DFT results

Sc₂ZrNi₂ (space group P4/mbm) by r2SCAN → g(E_F) 0.84 per eV per atom
Sr₂Rh₄BiAs₃ (space group P4̄m2) by r2SCAN → g(E_F) 0.53 per eV per atom
Nb₃Mn₈Ga (space group P3m1) by r2SCAN → g(E_F) 0.76 per eV per atom
Sr3Zn2Al2 (space group Pbcm) by r2SCAN → g(E_F) 0.37 per eV per atom
Ba₆Ga₂O (space group P2₁/c) by r2SCAN → g(E_F) 0.75 per eV per atom
BaFe₂As₂ (space group I4/mmm) by r2SCAN → g(E_F) 0.086 per eV per atom
Y₂Co₂Si (space group C2/c) by r2SCAN → g(E_F) 0.47 per eV per atom
Y2IrAu (space group P4/mmm) by r2SCAN → g(E_F) 0.53 per eV per atom
Nb₅Si₄ (space group P4₁2₁2) by r2SCAN → g(E_F) 0.58 per eV per atom
Mg₃Rh₂ (space group I4/mmm) by r2SCAN → g(E_F) 0.36 per eV per atom
Sc2Pt4Al3 (space group Cmce) by r2SCAN → g(E_F) 0.41 per eV per atom
Ag₂Zn₂F₇ (space group Fd3̄m) by r2SCAN → g(E_F) 0.23 per eV per atom